Simulation summary

formula  system  method  remark  result
lead- and fluorine-doped TiO₂ anatase (1 Pb in place of titanium and 2 F in place of oxygen in 8 formula units)  most stable of the configurations tested, unstressed P4̄2m structure  PBEsol  not checked against measurements  lowest optical phonon frequency ω(Γ) for the 24-atom cell with no LO-TO correction 53 cm^-1; highest zone-centre optical phonon frequency in the 24-atom cell without LO-TO splitting 820 cm^-1
Al-substituted rutile TiO₂ (8-f.u. supercell, 2 Al_Ti, 1 oxygen vacancy)  lowest-energy config. found, (100) film, ε_biaxial = -2%, SG P1  PBEsol  not checked against measurements  lowest optical phonon frequency ω(Γ) for the 23-atom cell with no LO-TO correction 103 cm^-1; highest zone-centre optical phonon frequency in the 23-atom cell without LO-TO splitting 865 cm^-1
TiO₂ in its anatase form  epitaxial (001) film fully strained on LaNiO₃, I41/amd phase  PBEsol  not checked against measurements  lowest optical phonon frequency ω(Γ) for the 24-atom cell with no LO-TO correction 66 cm^-1; highest zone-centre optical phonon frequency in the 24-atom cell without LO-TO splitting 794 cm^-1
anatase TiO2 with 2 Nd for Ti and 1 O vacancy in 8 formula units  lowest arrangement found, stress-free, space group P1  PBEsol  not checked against measurements; the anatase cell is probably only metastable; the anatase cell is partly reconstructed  lowest optical phonon frequency ω(Γ) for the 23-atom cell with no LO-TO correction 53 cm^-1; highest zone-centre optical phonon frequency in the 23-atom cell without LO-TO splitting 884 cm^-1
CaTiO₃ perovskite  epitaxial (001) film fully strained on SrVO₃, P21/m phase  PBEsol  not checked against measurements; its symmetry isn't settled; a negative frequency is imaginary  lowest optical phonon frequency ω(Γ) for the 20-atom cell with no LO-TO correction -14 cm^-1; highest zone-centre optical phonon frequency in the 20-atom cell without LO-TO splitting 794 cm^-1
yttrium- and chlorine-doped TiO₂ anatase (2 Y in place of titanium and 2 Cl in place of oxygen in 8 formula units)  most stable of the configurations tested, unstressed P1̄ structure  PBEsol  not checked against measurements; functionals give different forms of the anatase cell  lowest optical phonon frequency ω(Γ) for the 24-atom cell with no LO-TO correction 57 cm^-1; highest zone-centre optical phonon frequency in the 24-atom cell without LO-TO splitting 788 cm^-1
Ti-site-substituted SrTiO₃ in the perovskite structure (1 Zr per 8 f.u.)  stress-free, space group R3  PBEsol  not checked against measurements  lowest optical phonon frequency ω(Γ) for the 40-atom cell with no LO-TO correction 61 cm^-1; highest zone-centre optical phonon frequency in the 40-atom cell without LO-TO splitting 825 cm^-1
SrSnO₃ perovskite  unstressed Pnma phase  PBEsol  not checked against measurements  lowest optical phonon frequency ω(Γ) for the 20-atom cell with no LO-TO correction 94 cm^-1; highest zone-centre optical phonon frequency in the 20-atom cell without LO-TO splitting 712 cm^-1
SrHfO₃ perovskite  (111) film, biaxial ε∥ = 0%, SG Pnma  PBEsol  not checked against measurements  lowest optical phonon frequency ω(Γ) for the 20-atom cell with no LO-TO correction 84 cm^-1; highest zone-centre optical phonon frequency in the 20-atom cell without LO-TO splitting 808 cm^-1
TiO₂ in its rutile form  P21/c structure, (101) layer retaining 25% of its full misfit strain on RuO₂  PBEsol  not checked against measurements; its symmetry isn't settled  lowest optical phonon frequency ω(Γ) for the 24-atom cell with no LO-TO correction 8 cm^-1; highest zone-centre optical phonon frequency in the 24-atom cell without LO-TO splitting 800 cm^-1
a (001) superlattice of rutile TiO2 and HfO2  2 and 1 cation planes in turn, stress-free, space group P21/c  PBEsol  not checked against measurements; the rutile cell can't hold a distortion that may lower it; functionals give different space groups  lowest optical phonon frequency ω(Γ) for the 36-atom cell with no LO-TO correction 45 cm^-1; highest zone-centre optical phonon frequency in the 36-atom cell without LO-TO splitting 800 cm^-1
perovskite SrTiO3 with 1 Hf for Ti in 4 formula units  (001) film at -3% biaxial strain, space group P4  PBEsol  not checked against measurements; for one orientation of the dopants  lowest optical phonon frequency ω(Γ) for the 20-atom cell with no LO-TO correction 92 cm^-1; highest zone-centre optical phonon frequency in the 20-atom cell without LO-TO splitting 854 cm^-1